Within r²SCAN, Hf3Rh5 (Pbam) is found to have a density of 13.52 g/cm³, an energy above competing phases of -22 meV/atom, a cohesive energy of 6.73 eV/atom and a states at Fermi level of 0.39 per eV per atom.

Within r2SCAN, averaged at 300 K, Hg1 O4 Si2 (F-43m) is found to have a mean hole mass of 2.41 mₑ.

Within r²SCAN, Cd1 O6 Pb2 W1 (R3) is found to have a volume of 14.2 Å³/atom.

F23 Hg6 Na3 Sn4 (Cm) was studied in r²SCAN, where its density equals 5.56 g/cm³, its energy above competing phases equals 39 meV/atom and its cohesive energy equals 3.41 eV/atom.